Formula	Symmetry	Case	Method	Remark	Energy relative to the C2 order [meV/atom]
Au₂SrGeS₂Se₂	P2₁2₁2, orthorhombic	P21212 order with 46% unlike pairs	r2SCAN	doubtful: the cells may differ in a second way, such as a distortion that only some of them made, so their differences needn't come from the stated change	-16.37